Computed values

Within r2SCAN+rVV10, Ba2Ca2As2O (space group I4/mmm) (600 K) is found to have a frequency below which heat is carried in 100 nm grains (50%) of 61 cm-1 and a frequency below which heat is carried in 100 nm grains (90%) of 275 cm-1.

Within r2SCAN+rVV10, Cs2Pd3Se4 (space group Fmmm) (300 K) is found to have a frequency below which heat is carried in 100 nm grains (50%) of 42 cm-1 and a frequency below which heat is carried in 100 nm grains (90%) of 109 cm-1.

Cu2BeGeTe4 (space group I-4) (600 K) was studied in r2SCAN+rVV10, where its frequency below which heat is carried in 100 nm grains (50%) equals 47 cm-1 and its frequency below which heat is carried in 100 nm grains (90%) equals 89 cm-1.

Zn2TeS (space group P-4m2) (at 300 K) was studied in r²SCAN, where its frequency below which heat is carried in 100 nm grains (50%) equals 52 cm-1 and its frequency below which heat is carried in 100 nm grains (90%) equals 100 cm-1.

HoScS3 (space group Pnma) (at 600 K) was studied in r²SCAN, where its frequency below which heat is carried in 100 nm grains (50%) equals 61 cm-1 and its frequency below which heat is carried in 100 nm grains (90%) equals 268 cm-1.

MnP-type ZrTe (600 K) was studied in r²SCAN, where its frequency below which heat is carried in 100 nm grains (50%) equals 71 cm-1 and its frequency below which heat is carried in 100 nm grains (90%) equals 131 cm-1.

sulvanite-type Cu3TaS4 (space group P-43m) (300 K) was studied in r²SCAN, where its frequency below which heat is carried in 100 nm grains (50%) equals 50 cm-1 and its frequency below which heat is carried in 100 nm grains (90%) equals 78 cm-1.

brannerite-type MgV2O6 (space group C2/m) (300 K) was studied in r2SCAN+rVV10, where its frequency below which heat is carried in 100 nm grains (50%) equals 119 cm-1 and its frequency below which heat is carried in 100 nm grains (90%) equals 582 cm-1.